Simulation summary

SrAgBiS3 (P2_1/m, No. 11) by HSE06 hybrid DFT => avg. distance from S to its 5 NNs 2.876 Å
Pb3SeSI2 (Cm, No. 8), 1 + 1 superlattice by r2SCAN meta-GGA => avg. distance from S to its 5 NNs 2.933 Å, avg. distance from Se to its 5 NNs 3.012 Å